Task: estimate the rVV10 result for InSbSe₃ (R3m) (+0.75% isotropic strain within the (0001) plane) (remark: without LO-TO splitting).
Answer: highest zone-center phonon 188 cm⁻¹

Task: estimate the PBE+D3(BJ) result for 1T-SnSe₂ (P3̄m1) (ε_[11̄00] = -0.75%, uniaxial).
Answer: lowest optical phonon at the zone centre (negative if imaginary) 122.8 cm⁻¹